According to r²SCAN, GaCu2BS4 in I-4 has a most intense Raman peak of 338 cm^-1, a percent of the area under the Raman spectrum due to the strongest band of 38, a Raman scattering efficiency S of the strongest mode of 1800 ×10⁻⁹ per cm per sr, a combined scattering efficiency of all Raman-active modes of 4700 ×10⁻⁹ per cm per sr and an average electronic contribution to the dielectric constant of 7.51.

At the r²SCAN level, chalcopyrite AgAlS2 in I-42d shows a most intense Raman peak of 293 cm^-1, a percent of the area under the Raman spectrum due to the strongest band of 48, a Raman scattering efficiency S of the strongest mode of 480 ×10⁻⁹ per cm per sr, a combined scattering efficiency of all Raman-active modes of 1000 ×10⁻⁹ per cm per sr and an average electronic contribution to the dielectric constant of 5.26.